According to rev-vdW-DF2, Cs2CaI4 [I4/mmm] has an electron band mass of 0.34 m_0. At the GGA-PBEsol level, OSbSe [C2] shows an electron band mass of 0.40 m_0. At the HISS level, K2Pd3Se4 [Fmmm] shows an electron band mass of 0.55 m_0. According to r2SCAN meta-GGA, CaCs2H4 [I4/mmm] has an electron band mass of 0.64 m_0.